crystal; symmetry; functional; average distance between each As atom and its closest neighbour [angstrom]
NbAs₂; C2/m, No. 12; DFT (r2SCAN); 2.578